{"formula": "nitrogen atom replacing selenium in a free-standing InSe monolayer", "xc": "HSE", "remark": "such sites, shapes and spins missed their lab check", "overall spin moment when the charge is +1 [μ_B]": 0.0, "d(N–In) to the nearest neighbour at q = +1 [Å]": 2.00, "Bader charge of the N atom in charge state +1 [e]": -1.47, "overall spin moment when the charge is 0 [μ_B]": 1, "d(N–In) to the nearest neighbour at q = 0 [Å]": 2.17, "Bader charge of the N atom in charge state 0 [e]": -1.17}
{"formula": "CaMgSi2O6 (amorphous)", "case": "reaction Si-O + H2O → Si-OH + H-O of one molecule with one Si-O bond, at one 1.59 Å bond picked as typical, with the attacked Si bonded to 4 O, and the leaving O to 1 Si and 2 Ca at angles of 129° and 130° to the bond, in the product", "xc": "r2SCAN+rVV10", "remark": "a learned potential made the glass; other bonds change too; the attacked bond doesn't fully break", "Si–O distance for the scissile bond (attacked to departing atom) [Å]": 1.71, "Si(attacked)–O(molecule) distance [Å]": 1.79, "O–H distance (O from the molecule, H the transferred atom) [Å]": 2.46, "distance d(O–H) between the leaving and transferred atoms [Å]": 0.99}
{"formula": "hydroxylated monoclinic ZrO2 (-111) surface with a bridging OH density of 4.5 nm⁻²", "case": "reaction O-H* + HfCl4 → O-HfCl3* + HCl at a full inhibitor layer of acetylacetone (enol) (bound by Hacac + OH* → C5H7O2* + H2O; 3.0 per nm²), 1.33 nm² cell", "xc": "r2SCAN+rVV10", "remark": "not checked against measurements; from a constrained structure, not a true saddle", "ΔE_TS (vs. separated reactants) [eV]": 0.02, "activation barrier from the adsorbed state [eV]": 0.39, "inhibitor-induced shift in transition-state energy (inhibited minus uninhibited surface, each at its best site) [eV]": 2.38}
{"formula": "the reaction IrCl3* + B* → IrCl2* + BCl* on Ir(111)", "xc": "optB88-vdW//rev-vdW-DF2", "remark": "the same calculation in rev-vdW-DF2 missed its lab check", "E_a relative to separately adsorbed reactants [eV]": 0.59}
{"formula": "gas-phase reaction MoOF3 → MoOF2 + F", "xc": "a collision-limit estimate on ωB97M(2)//PBE0-D3(BJ) with Lindemann falloff", "remark": "not checked against measurements", "log10 of the upper-bound rate coefficient in s⁻¹ (300 °C, 100 Pa N2 buffer gas)": -24.8}
{"formula": "loss of H from the side group of cyclo[C(C(CH2)(CH3))CH(O)CHC(CH2)CHCH]* to the surface, giving cyclo[C(C(CH2)2)CH(O)CHC(CH2)CHCH]* + H*, on Ru(0001)", "xc": "rev-vdW-DF2", "d_TS(C-H), breaking bond [Å]": 1.45, "absolute value of the transition-state imaginary frequency, frozen slab [1/cm]": 822, "net adsorbate charge at the transition state from Bader analysis [e]": -1.13, "ZPE correction to the forward barrier [eV]": -0.12}
{"formula": "aqueous cleavage of the Si-N bond of Si(OH)2-NH in the ring Si(OH)2NH(SiH2NH) (a cluster model of silicon nitride) by HF with H3O⁺", "case": "3 further explicit waters, etchant at 1 mol/L, its parts already together, associative path", "xc": "r2SCAN-D4/SMD//B3LYP-D4", "remark": "this method missed its lab check; the change with temperature is unreliable; ωB97M-V's Si-N barriers are far below those from measured etch rates", "log10 of the reaction rate per bond in 1/s from the Eyring equation at 80 °C with the preassociated etchant complex at 1 M": 11.4}
{"formula": "aqueous cleavage of the Ge-O bond of GeH(GeH3)2-OH (a cluster model of germanium) by HF with H3O⁺", "case": "3 further explicit waters, etchant at 1 mol/L, its parts already together, associative path", "xc": "LC-ωPBE-D3(BJ)/SMD//B3LYP-D4", "remark": "this method missed its lab check", "Gibbs free energy of association of the separated reactants into the reactant complex at 25 °C [kJ mol⁻¹]": 7.2, "free energy ΔG of the reaction intermediate referenced to infinitely separated reactants (adduct, 25 °C) [kJ mol⁻¹]": 9.9, "relative Gibbs energy of the post-reaction complex (25 °C, separated reactants as zero) [kJ mol⁻¹]": -2.0}
{"formula": "gas-phase reaction MgCp(OSiMe3) → MgCp + OSiMe3", "xc": "a collision-limit estimate on ωB97M(2)//PBE0-D3(BJ)", "remark": "not checked against measurements", "maximum possible log10 k∞ at 200 °C, k∞ in s⁻¹": -33.3, "maximum possible log10 k∞ at 300 °C, k∞ in s⁻¹": -24.1, "maximum possible log10 k∞ at 400 °C, k∞ in s⁻¹": -17.6}
{"formula": "bare Mo(110) slab", "case": "tetrakis(ethylmethylamido)hafnium adsorbed, 1.12 nm² cell", "xc": "r2SCAN+rVV10", "remark": "crowded by its periodic images", "minimum Hf(molecule)–Mo(surface) distance [Å]": 2.97, "minimum N(molecule)–Mo(surface) distance [Å]": 2.32, "Δd_max(Hf–N)/d_0 upon adsorption [%]": 7, "net Bader charge of the adsorbed molecule [e]": -0.46}
{"formula": "monoclinic hafnium oxide", "case": "vacant oxygen site complexed with tin incorporated on the hafnium sublattice (Va_O–Sn_Hf), charge -1, spin 1/2, on the O site with 3 Hf at a mean 2.08 Å, about C1 symmetry, nucleus: O with 3 Hf at 2.08 to 2.14 Å, 2.89 Å from the atom with the most spin", "xc": "r2SCAN on HSE06 geometries", "remark": "in a test radical the isotropic part was over 25% off the all-electron value", "¹⁷O isotropic hyperfine coupling constant [MHz]": -19.9, "¹⁷O anisotropic HFCC A_aniso (A∥ = A_iso + 2A_aniso) [MHz]": -2.58}
{"formula": "amorphous Al2O3 surface with an OH density of 7.2 nm⁻²", "case": "reaction Mo(CO)6 → Mo(CO)5* + CO at a full inhibitor layer of butyltrihydroxysilane (bound by Si(nBu)(OH)3 + OH* → SiC4H11O3* + H2O; 3.6 per nm²), less one molecule per cell,, 1.11 nm² cell", "xc": "HSE06-D3(BJ)//r2SCAN+rVV10", "remark": "not checked against measurements; one patch of a glass that a learned potential made; the slab has a lower form", "ΔE_TS (vs. separated reactants) [eV]": 1.80, "activation barrier from the adsorbed state [eV]": 2.57, "ΔE_rxn (separated reactants → adsorbed products) [eV]": 1.75, "ΔE, separated reactants → separated products [eV]": 1.11}
{"formula": "gas-phase bond fission of GeF(NH2)3 yielding Ge(NH2)3 + F", "xc": "PBE0-D3(BJ)//ωB97X-D3(BJ)", "remark": "not checked against measurements", "bond strength (BDE, 0 K) [eV]": 5.43}
{"formula": "α-quartz silica", "sg": "P3221", "case": "interstitial hydrogen atom complexed with an interstitial hydrogen atom (H_i–H_i), charge 0, C2 symmetry", "xc": "HSE06 at r2SCAN's lattice", "d(H–H) at the defect [Å]": 0.735}
{"formula": "IGZO (InGaZnO4)", "sg": "P2/m", "case": "vacant indium site complexed with nitrogen incorporated on the oxygen sublattice (Va_In–N_O), Ga and Zn ordered in rows, charge 0, spin 1, on the In site with 6 O at a mean 2.19 Å and the O site with 1 Ga and 3 In at a mean 2.15 Å, about C1 symmetry, nucleus: O with 1 Zn at 2.02 Å and 3 In at 2.13 to 2.17 Å, 2.97 Å from the atom with the most spin", "xc": "HSE", "spin-up minus spin-down p occupation in the atom's PAW sphere [electrons]": 0.026}
{"formula": "F on O's site in amorphous Ga-Zn oxide (Ga:Zn = 1:5)", "case": "charge -1, as a fluoride ion, with two electrons trapped near it, with F bonded to Zn at 2.00 Å, Zn at 2.06 Å", "xc": "r²SCAN", "remark": "a learned potential made the glass; the ion has left its site, so it's more like an interstitial near a neutral vacancy", "ω_max of the defect (harmonic, host fixed) [1/cm]": 378, "Bader charge on that F atom [e]": -0.80}